Calculated properties

compound; symmetry; case; theory; remark; result
isolated Mn atom on defective free-standing ML 1T-SnS2 (one V_S, upper S sublayer); -; where it lands from above; r2SCAN+rVV10; -; "net Bader charge of Mn 1.04 e; Hirshfeld atomic spin moment, Mn 4.43 μB; net magnetic moment (spin) 5 μB; closest Mn–S distance 2.27 Å; closest Mn–Sn distance 2.67 Å"
one manganese atom on an unsupported hexagonal BN monolayer with a 21.8° tilt boundary of five- and seven-membered rings, with N-N bonds; -; where it lands from below; r2SCAN+rVV10; -; "net Bader charge of Mn 0.05 e; Hirshfeld atomic spin moment, Mn 5.01 μB; net magnetic moment (spin) 5 μB; closest Mn–B distance 3.57 Å; closest Mn–N distance 3.58 Å"
isolated Mn atom on a suspended pristine 1T-HfSe2 monolayer; -; where it lands; r2SCAN+rVV10; -; "net Bader charge of Mn 0.93 e; Hirshfeld atomic spin moment, Mn 4.06 μB; net magnetic moment (spin) 3 μB; closest Mn–Se distance 2.38 Å; closest Mn–Hf distance 3.14 Å"
Mn adatom on free-standing 1L 1H-MoTe2 with one V_Mo point defect; -; where it lands; r2SCAN+rVV10; -; "net Bader charge of Mn 0.75 e; Hirshfeld atomic spin moment, Mn 4.81 μB; net magnetic moment (spin) 9 μB; closest Mn–Te distance 2.60 Å"
Al3Sc (scandium trialuminide); Pm-3m, cubic; substitutional manganese impurity at the aluminum site (MnAl); r2SCAN meta-GGA; -; "Mn Bader charge -0.40 e; Mn magnetic moment 3.62 μB; relaxation volume ΔV_rel 0.9 Å^3; nearest Mn–Al separation 2.82 Å; nearest Mn–Sc separation 2.94 Å"
Ru (ruthenium); P63/mmc, hexagonal; manganese on the ruthenium sublattice at the γ_us configuration for (0001) slip by 1/3[1-100]; r2SCAN meta-GGA; this method probably overstates the magnetism; "manganese Bader net charge at the nearest site to the fault plane 0.72 e; nearest-neighbor distance of Mn on the site nearest the fault plane 2.642 Å; Bader charge on Mn in the bulk-like region far from the fault 0.70 e; d_NN(Mn) far from the fault 2.646 Å; relaxation volume at a bulk-like site far from the fault plane -0.4 Å^3"
Mn adatom on free-standing graphene with a divacancy; -; where it lands; r2SCAN+rVV10; -; "net Bader charge of Mn 1.24 e; Hirshfeld atomic spin moment, Mn 3.40 μB; net magnetic moment (spin) 3 μB; closest Mn–C distance 1.99 Å"
Cu (copper); Fm-3m, cubic; Mn substituting for Cu at the (111) coherent twin boundary; r2SCAN meta-GGA; -; "manganese Bader net charge at the nearest site to the fault plane 0.70 e; nearest-neighbor distance of Mn on the site nearest the fault plane 2.556 Å; Bader charge on Mn in the bulk-like region far from the fault 0.70 e; d_NN(Mn) far from the fault 2.555 Å; relaxation volume at a bulk-like site far from the fault plane 3.5 Å^3"
NiSi; Pnma; Mn migration by the interstitial mechanism, axes b < a < c; r2SCAN meta-GGA; -; "Bader atomic charge of manganese in the transition-state configuration -0.04 e; μ(Mn) at the transition state 2.06 μB; relaxation volume at the saddle point 18.9 Å^3; d_min(Mn-Si) at the TS 2.18 Å; d_min(Mn-Ni) at the TS 2.38 Å"
TiAlN2; I41/amd, tetragonal; substitutional manganese impurity at the titanium site (MnTi), an ordered alloy; r2SCAN meta-GGA; -; "Mn Bader charge 1.44 e; Mn magnetic moment 3.14 μB; relaxation volume ΔV_rel -0.4 Å^3; nearest Mn–N separation 2.05 Å"
cubic TaC (tantalum carbide); Fm-3m; manganese substitutional on carbon; r2SCAN meta-GGA; -; "Mn Bader charge -1.14 e; Mn magnetic moment 0.0 μB; relaxation volume ΔV_rel 8.6 Å^3; nearest Mn–Ta separation 2.32 Å"
TiN (titanium nitride); Fm-3m, cubic; substitutional manganese impurity at the nitrogen site (MnN); r2SCAN meta-GGA; -; "Mn Bader charge -0.58 e; Mn magnetic moment 0.0 μB; relaxation volume ΔV_rel 10.1 Å^3; nearest Mn–Ti separation 2.09 Å; nearest Mn–N separation 2.18 Å"
AlSb (aluminum antimonide); F-43m, cubic; Al-site Mn at the (111) ISF, charge -1; r2SCAN meta-GGA; -; "manganese Bader net charge at the nearest site to the fault plane 0.80 e; nearest-neighbor distance of Mn on the site nearest the fault plane 2.71 Å; Bader charge on Mn in the bulk-like region far from the fault 0.80 e; d_NN(Mn) far from the fault 2.702 Å"
isolated Mn atom on defective free-standing ML 1T-HfS2 (one V_S, upper S sublayer); -; where it lands from below; r2SCAN+rVV10; -; "net Bader charge of Mn 0.52 e; closest Mn–S distance 2.23 Å; closest Mn–Hf distance 2.81 Å"
CuAl2 (copper dialuminide); I4/mcm, tetragonal; vacancy-assisted manganese migration, on Al's site, paired with a vacancy of Al; r2SCAN meta-GGA; -; "Q_Bader(Mn), lowest-energy state 0.59 e; local magnetic moment on Mn in the most stable configuration 4.01 μB; defect-induced volume change upon relaxation, lowest-energy state -6.3 Å^3; nearest manganese-copper separation in the lowest-energy state 2.76 Å; nearest manganese-aluminum separation in the lowest-energy state 2.87 Å"
NiAl; Pm-3m; Mn on Al's site at the antiphase boundary on (110), with a shift of 1/2[1-11], after sliding sideways from the ideal structure; r2SCAN meta-GGA; -; "manganese Bader net charge at the nearest site to the fault plane 0.48 e; nearest-neighbor distance of Mn on the site nearest the fault plane 2.508 Å; Bader charge on Mn in the bulk-like region far from the fault 0.60 e; d_NN(Mn) far from the fault 2.515 Å; relaxation volume at a bulk-like site far from the fault plane 1.2 Å^3"